First-principles data

compound, space group, theory, cell volume per atom [A^3/atom]
SrRhGeSi2, I4mm, PET-OMat-S (machine-learned potential), 19.1
ordered Rb0.5Li0.5I, Immm, DFT-PBEsol, 38.4
RhMo3, Pm-3n, DFT (LDA), 14.7
SnTi4C2Se, P-6m2, DFT-PBEsol, 13.8